At the GGA-PBEsol level, TiN (Fm-3m) (on the lattice of InN) shows a bulk elastic modulus of 53 GPa. Experiment gives unstrained TiN (rock-salt, Fm-3m) a bulk modulus of 318 GPa.
According to PBE0@PBE, GeO2 (P43212) has a calculated minimum direct band gap of 6.077 eV. As measured, GeO2 (rutile, P42/mnm) has a band gap of 4.6 eV.
According to GGA-PBE, hexagonal GeSb2Te4 (R-3m) (+5.4% shear strain between [11-20] and [1-100]) has an average nearest-neighbor distance ⟨dNN⟩ of 2.965 Å, a distance from germanium to the closest atom in its first coordination shell of 2.947 Å and a maximum first-shell bond length around germanium of 3.009 Å.
According to DFT-LDA, ZrTiS2Se2 (P3m1) (-3% biaxial strain in the (0001) plane) has a total energy per atom referenced to zero strain of 16.35 meV/atom and a mean biaxial stress (tension positive) of -4.671 GPa.
At the GGA-PBEsol level, cubic Ta2 Ti1 (Fd-3m) shows a density of states within about 0.2 eV of the Fermi energy of 1.999 states/eV per atom, a spin polarization near the Fermi level of -23.17 % and a maximum site-projected spin moment of 0.413 μ_B.
At the GGA-PBE level, monoclinic ordered Sn0.5Ge0.25Si0.25 (Pm) shows a volume of 29 Å³/atom.
At the GGA-PBEsol level, MnTe (P63/mmc) (-1% uniaxial strain along [11-20]) (remark: not the ground state; doubtful) shows a density of states within about 0.2 eV of the Fermi energy of 1.008 states/eV per atom, a mean Fermi speed of 3.367 10⁵ m/s and a spin polarization near the Fermi level of -34.79 %.
At the GGA-PBEsol level, K4InTaCl12 (R-3m) shows a length of lattice vector a of 7.044 Å, a c lattice constant of 35.19 Å, a density of 2.891 g/cc, an average nearest-neighbor distance ⟨dNN⟩ of 2.589 Å, a distance from tantalum to the closest atom in its first coordination shell of 2.356 Å and a maximum first-shell bond length around tantalum of 2.356 Å.
At the vdW-DF-C09 level, Li3As (Fm-3m) shows a bulk elastic modulus of 43 GPa.
According to GGA-PBEsol, wurtzite indium antimonide has a bulk elastic modulus of 43 GPa. Experimentally, InSb (zincblende, F-43m) has a bulk modulus of 46.5 GPa (ultrasonic).
At the HSE level, orthorhombic dicesium trisulfide (Cs2S3) (Cmc21) shows a calculated band gap of 2.4 eV.
According to GGA-PBE, cubic Br3 La3 Sc1 (Pm-3m) (at the lattice parameters of La3GaBr3) has an average nearest-neighbor distance ⟨dNN⟩ of 3.073 Å and a mean distance between the scandium site and the 6 closest atoms of 3.073 Å.
According to GGA-PBE, LaLuAl2O6 (I-42m) (-1% uniaxial strain along [110]) has an electron effective mass of 0.74 mₑ.
At the GGA-PBEsol level, monoclinic B8 Co1 Fe5 Ni2 (Pm) (ε_[100] = +2%, uniaxial) shows a density of states within about 0.4 eV of the Fermi energy of 0.631 states/eV per atom, a spin polarization near the Fermi level of -47.60 %, a maximum site-projected spin moment of 1.064 μ_B, a total energy per atom referenced to zero strain of 1.991 meV/atom and a longitudinal stress in uniaxial tension (+) or compression (−) of 4.216 GPa.
At the GGA-PBE level, α-titanium (P63/mmc) shows a bulk elastic modulus of 112 GPa. As measured, Ti (P63/mmc) has a bulk modulus of 108 GPa (hcp).
According to PET-MAD-S 1.6 (machine-learned potential), MoNbRu2 (I4/mmm) (+5.4% shear strain between [001] and [110]) has a total energy per atom referenced to zero strain of 5.712 meV/atom and a tangential stress of 2.332 GPa.
According to rev-vdW-DF2, an isolated sheet of Mn1 S3 Si1 has a net spin moment of 0.5 Bohr magnetons per atom.
According to GFN1-xTB (tight binding), monoclinic N8 Pb1 Si5 (Pm) (remark: without LO-TO splitting) has a top zone-centre optical mode of 968 cm⁻¹.
At the mBJ level, tetragonal Ba3 O7 Sn2 (I4/mmm) shows an electron effective mass of 0.43 mₑ.
At the EAM (force field) level, tetragonal Co1 Ni6 Pt1 (P4/mmm) shows a VRH shear modulus G of 74.82 GPa, an isotropic Young's modulus in the Voigt–Reuss–Hill (VRH) scheme of 198.9 GPa, a C11 of 252.8 GPa, a C12 of 168.0 GPa, a C13 of 166.8 GPa and a C33 of 242.5 GPa.
At the r²SCAN level, In (Pm-3m) (remark: doubtful) shows a density of 6.775 g/cc. Experimentally, In (distorted ccp, I4/mmm) has a density of 7.31 g/cm³.
According to GGA-PBE, trigonal ordered Mg0.5Zn0.5Se (P3m1) has a bulk elastic modulus of 50 GPa.
According to SevenNet-0+D3(BJ) (machine-learned potential), rhombohedral Br3 F3 Sc2 (R3) has a VRH shear modulus G of 9.68 GPa, an isotropic Young's modulus in the Voigt–Reuss–Hill (VRH) scheme of 25.51 GPa, a C11 of 68.32 GPa, a C12 of 31.77 GPa, a C13 of 7.53 GPa and a C33 of 22.50 GPa.
At the optB88-vdW level, orthorhombic C1 Hf3 N3 V1 (Amm2) (AFM stacking of FM (001) layers) shows a density of states within about 0.4 eV of the Fermi energy of 0.379 states/eV per atom and a maximum site-projected spin moment of 0.672 μ_B.
At the GGA-PBE level, monoclinic N6 Ta1 W5 (C2/m) shows a volume of 10 Å³/atom.
At the WC level, CuCd2GaS4 (Cm) shows a calculated minimum direct band gap of 0.176 eV.
According to HSE06@PBE, CdSiMoO6 (P312) (+3.6% uniaxial strain along [1-100]) has a calculated minimum direct band gap of 3.882 eV.
At the GGA-PBEsol level, RuCu2 (Fm-3m) (remark: without LO-TO splitting) shows a top zone-centre optical mode of 229 cm⁻¹.
At the GGA-PBEsol level, D022 niobium trialuminide (+3.6% uniaxial deformation along [001], cell otherwise fixed) shows an average nearest-neighbor distance ⟨dNN⟩ of 2.703 Å, a distance from niobium to the closest atom in its first coordination shell of 2.703 Å and a maximum first-shell bond length around niobium of 2.929 Å.
According to GGA-PBE, ZnTe (F-43m) has a length of lattice vector a of 6.163 Å, a density of 5.476 g/cc, an average nearest-neighbor distance ⟨dNN⟩ of 2.669 Å and a shortest distance between zinc and a neighbouring atom of 2.669 Å. Measurements on it find a = 6.13 Å (zincblende, 300 K) and a density of 5.636 g/cm³ (cubic, single crystal, 298 K).
According to GGA-PBEsol, Sr2SnTiO6 (Pmm2) (remark: doubtful) has a volume of 13 Å³/atom.
At the HSE level, tetragonal ordered BaTi0.5Zr0.5O3 (P4/mmm) shows a calculated minimum direct band gap of 3.793 eV.